First-principles data

C₅₃O (0001) surface [R3m, rhombohedral]
functional: r2SCAN
remark: may be polar
surface energy γ: 4.75 J/m²

ordered AcSb₀.₅P₀.₅ (10-12) surface [P6₃/mmc, hexagonal]
functional: r²SCAN+rVV10
surface energy γ: 1.00 J/m²

FeNiPt2 [P4/mmm], (212) surface
functional: r2SCAN
surface energy γ: 2.12 J/m²

Ba3SrIn4O10 [P42/mmc], (110) surface
functional: r2SCAN
surface energy γ: 0.98 J/m²

Ti₈P₉ (11-2) surface [C2/m, monoclinic]
functional: r2SCAN
surface energy γ: 1.37 J/m²

Co₂MnAl (110) surface [Fm-3m, cubic]
functional: r2SCAN
surface energy γ: 2.36 J/m²

OsIr3 [P63/mmc], (30-31) surface
functional: r2SCAN
surface energy γ: 2.87 J/m²

TiFeCoSi (11-20) surface [R-3m, rhombohedral]
functional: r2SCAN
surface energy γ: 2.35 J/m²

SrNi₄B (20-21) surface [P6/mmm, hexagonal], no spin
functional: r2SCAN
surface energy γ: 1.65 J/m²

V₃Ga₂N₂ (20-21) surface [P-6m2, hexagonal]
functional: r2SCAN
surface energy γ: 1.44 J/m²

Ir₄Cu₂Ga₉ (10-10) surface [R3, rhombohedral]
functional: r2SCAN
surface energy γ: 1.30 J/m²

La3Y2Al3O12 [Ia-3d], (110) surface
functional: r2SCAN
surface energy γ: 1.95 J/m²

palladium monoselenide (10-12) surface [P6₃/mmc, hexagonal]
functional: r2SCAN
surface energy γ: 0.48 J/m²

CuScNb₇TcO₂₁ (010) surface [P1, triclinic]
functional: r2SCAN
surface energy γ: 1.03 J/m²

BaHf6N9 [P-31m], (0001) surface
functional: r2SCAN
surface energy γ: 0.66 J/m²

triniobium germanide (1-10) surface [P1, triclinic]
functional: r2SCAN
surface energy γ: 1.81 J/m²